Computed values

[r2SCAN+rVV10] orthorhombic AlGaN₂(100)/fcc Cu(110) interface (remark: an idealized interface; this method failed its lab check): relaxed-ion inverse interface capacitance = -1.5 m²/F, extra SiO₂-equivalent thickness with electronic and lattice screening = -0.5 Å
[DFT (r2SCAN)] Zr₀.₆Hf₀.₄O₁.₂₂N₀.₅₂–4H-SiC interface (remark: a learned potential made the glass): insulator mass density ρ = 7.056 g cm⁻³, high-frequency dielectric constant of the insulator = 5.523